Simulation summary

AsSbI6 (R3), sheet, 2 layers / r²SCAN+rVV10 / calculated Eg: 2.19 eV
Sn3Se2S4, Zr substituting for Sn (site 1 of 2) in a sheet, 1 in 12 / PBE / E_vac − E_CBM: 5.52 eV
KO4I (I41/a), (001) surface, 6.5 Å film / PBE0@PBE / calculated smallest valence-to-conduction band gap at the same k-point: 5.492 eV
rhombohedral ordered AlAs0.25Sb0.75 (R3m, no. 160) / PET-OMAD-S (machine-learned potential) / ΔEf: -0.17 eV atom⁻¹
monoclinic Li2CuO2 (C2/m, no. 12) / WC (remark: doubtful) / electronic density of states near the Fermi level (within about 0.4 eV): 0.443 states/eV per atom
orthorhombic ordered AlP0.5Sb0.5 (Ima2, no. 46), As_P defect (site 2 of 2), 1-in-8 replacement / PBEsol (remark: doubtful: it includes the strain energy of another functional's geometry) / substitution energy E_sub: 0.17 eV
hexagonal Cu2AlSn (P-6m2, no. 187), Cu_Sn[0] defect, relative to the pure elements, supercell of 32 atoms / PET-OMAD-S (machine-learned potential) / formation energy E_f: 1.34 eV
diamond cubic Si, (110) surface plane, 5.8-Å-thick slab passivated with hydrogen / PBEsol / surface energy referenced to the bulk and molecular H2: 0.178 J/m2